Simulation summary

Fe_Ga near the a-SiO2/a-InGaZnO4 interface (model 2), 4.1 Å into the amorphous InGaZnO4 from interface 1 by HSE (remark: one site in one model; the glass itself may hold the carrier; this method missed its lab check) → transition level above valence band of amorphous InGaZnO4 (+1/0) 0.67 eV
an O vacancy near the interface of amorphous HfO2 on amorphous InGaZnO4, 6.3 Å into the amorphous InGaZnO4 from interface 1, at a site bonded to 2 Ga + 1 In by TASK (remark: one site in one model; a metastable level in HSE06; the glass itself may hold the carrier; a nearby site is lower; a lower state of another sort isn't counted; not converged with the cell's size; a lower structure may be missing; the same calculation in HSE06 missed its lab check) → transition level above valence band of amorphous InGaZnO4 (+2/+1) 2.23 eV
oxygen interstitial near the heterointerface of an amorphous Al2O3 film on amorphous InGaZnO4, 2.3 Å into the amorphous InGaZnO4 from interface 1, bonded to 2 O at charge +2, bonded to 2 Ga + 1 Zn at charge -2 by TASK (remark: one site in one model; a metastable level in HSE06; the glass itself may hold the carrier; includes a wider rearrangement of the stack; the defect moves or rebonds away from this site; not converged with the cell's size; the same calculation in HSE06 missed its lab check) → transition level above valence band of amorphous InGaZnO4 (-1/-2) 0.68 eV